Calculated properties

Within DD-RSH-CAM, interstitial Pt in 3C-SiC (F-43m) is found to have a distance between Pt and its nearest neighbor C in the +2 charge state of 1.85 angstrom, a distance between Pt and its nearest neighbor C in the +1 charge state of 1.96 angstrom and a distance between Pt and its nearest neighbor C in the 0 charge state of 1.99 angstrom.